{"formula": "Al3InSe4", "sg": "No. 1", "xc": "r2SCAN+D4", "remark": "doubtful: the cell and its end members may not have kept one structure", "energy of mixing from InSe and AlSe in the C2/m structure [meV/atom]": -1.441}